Calculations on a neutral Se atom on As's site in clean GaAs(001)-(2×4)β2 (in-plane supercell area 2.55 nm²) with HSE06-D3(BJ)//r2SCAN+rVV10 (remark: r2SCAN+rVV10 missed its lab check; includes a rearrangement of the surface; the reference has a trapped carrier, so it depends on that one's depth) yield a segregation energy from the seventh atomic layer to the third atomic layer (a fourfold site) (negative if favourable) of -0.40 eV and a segregation energy from the seventh atomic layer to the third atomic layer (a threefold site next to one anion) (negative if favourable) of -1.07 eV.